First-principles data

With r²SCAN+rVV10 shifted to the HSE06 gap, we obtain for C10H8CoN8O2 (P-1) a refractive index for 589 nm light polarised at an angle of 34° to the a-axis of 1.66, a n(589 nm) at 39° from the b axis of 1.79 and a refractive index n for 589 nm light polarised at 29° to the c axis of 2.27.

Calculations on C16H14CdN6 (P2_1/c) with r²SCAN+rVV10 yield a volume of 9.8 Å³ per atom.

Calculations on CoSi (P2_1/c) with r²SCAN yield a N(EF) of 0.097 per eV per atom.

Calculations on LaCuMg2S4 (Cmcm) with r²SCAN yield a r2SCAN band gap before spin-orbit correction of 1.47 eV.

With r²SCAN, we obtain for VCoNi2 (P4/mmm) a mean atomic spin moment of vanadium including its induced spin density of 0.71 μB and a mean atomic spin moment of cobalt including its induced spin density of 0.60 μB.

Calculations on Ti3Ru4Ga (R-3m) with r²SCAN yield a nearest-neighbour Ti–Ru distance of 2.58 Å and a nearest-neighbour Ru–Ga distance of 2.64 Å.

Calculations on NaRaH3 (Pm-3m) with r²SCAN yield a density-of-states mass of conduction electrons of 0.71 mₑ, an effective density of states at the conduction band edge at 300 K of 1.5e+19 per cm³, an energy separation to the next conduction band of 2.54 eV, a valence-band hole effective mass of 0.79 mₑ, a hole density-of-states effective mass of 1.6 mₑ and a 300 K effective density of valence-band states NV of 5e+19 per cm³.

With r²SCAN, we obtain for Gd3Ni7B2 (P63/mmc) an average atomic basin volume of gadolinium from Bader analysis of 16.1 Å3, an average atomic basin volume of nickel from Bader analysis of 13.5 Å3 and an average atomic basin volume of boron from Bader analysis of 8.1 Å3.

With HSE, we obtain for Gd7RuI12 (R-3) a calculated Eg (direct) of 0.54 eV.

With r²SCAN+U, we obtain for NASICON-type MnTi4(PO4)6 a C11 of 225 GPa, a C12 of 88.5 GPa, a C13 of 76.3 GPa, a C33 of 142 GPa, a C44 of 53.6 GPa and a C14 of -6.7 GPa.

With r²SCAN, we obtain for Y2ScPdO (P4/mmm) a 4d orbital population per Y atom (occupied states) of 2.0, an EF-referenced center of mass of the occupied Y 4d partial DOS of -1.95 eV, a 3d orbital population per Sc atom (occupied states) of 1.6, an EF-referenced center of mass of the occupied Sc 3d partial DOS of -2.15 eV, a 4d orbital population per Pd atom (occupied states) of 9.2 and an EF-referenced center of mass of the occupied Pd 4d partial DOS of -3.08 eV.

Calculations on La6InBi2Te3 (C2/m) with r²SCAN+rVV10 (remark: metallic, and in good metals electrons carry most of the heat) yield a K/G of 1.92, a speed of sound (longitudinal) of 3.63 km s⁻¹, a transverse speed of sound of 2.01 km s⁻¹, a mean acoustic wave velocity of 2.24 km s⁻¹, a Debye temperature TD of 204 K and a minimum lattice thermal conductivity of 0.40 W m⁻¹ K⁻¹.

Calculations on Tl2MnCl4 (P21/m) with r²SCAN+U+rVV10 yield an average Bader charge of Tl of 0.77 e, an average Bader charge of Mn of 1.37 e and an average Bader charge of Cl of -0.73 e.

With r²SCAN, we obtain for La2Th (I4/mmm) a Drude plasma frequency of 4.48 eV, a √⟨v_F²⟩ of 5.25 ×10⁵ m/s, a ρλ of 13.5 ×10⁻¹⁶ Ω m², a min. plasma freq. of 4.24 eV, a maximum plasma frequency of 4.60 eV and a ρ × λ (best axis) of 12.7 ×10⁻¹⁶ Ω m².

Calculations on LiPSeS2 (C2/m) with r²SCAN yield an average Bader charge of Li of 0.91 e, an average Bader charge of P of 1.28 e, an average Bader charge of Se of -0.25 e and an average Bader charge of S of -0.97 e.

Calculations on Ba2MgAgAu (P4/nmm) with r²SCAN yield a bare conduction-electron plasma energy Ep of 3.11 eV, a lowest principal unscreened plasma frequency of 1.51 eV, a position of the lowest plasmon resonance of 3.33 eV, an extent of the optically clear region above the plasmon energy of 0.00 eV, a −ε′/ε″ (633 nm) of 1.4 and an absorptance averaged over the solar spectrum in the opaque limit of 31 %.